With r²SCAN, we obtain for Cr3Pt (space group Pm-3n) a largest atomic moment of 2.64 μB, a magnetisation of 0.00 T, a size of the spin polarisation at Fermi level of 0.00 % and a lead of parallel spins over the best other order of -394 meV per magnetic atom.
With r²SCAN, we obtain for ScMn6Sn6 (space group P6/mmm) a computed band gap of 0.00 eV.
With r²SCAN, we obtain for Li2AgF5 (space group C2/c) a magnetic moment of 0.00 μB per atom.
With r²SCAN, we obtain for ScMg2Sn (space group P4/mmm) a magnetic moment of 0.00 μB per atom.
Calculations on Hf2ZrSi2 (space group Pmc2_1) with a learned potential, Reuss's bound at 300 K, on a structure that the potential relaxed and DFT didn't yield a Reuss bulk modulus at 300 K by a learned potential of 142.9 GPa.
Calculations on MnPdO4 (space group Cmmm) with r2SCAN+U yield a largest atomic moment of 2.53 μB, a magnetisation of 0.00 T, a size of the spin polarisation at Fermi level of 0.00 % and a lead of parallel spins over the best other order of -4 meV per magnetic atom.
Calculations on Mg2Al2Se4S (space group P-3m1) with HSE06 yield a computed least direct gap of 2.36 eV.
Calculations on K3Au3Bi2 (space group R-3m) with r2SCAN+rVV10 yield a magnetic moment of 0.00 μB per atom.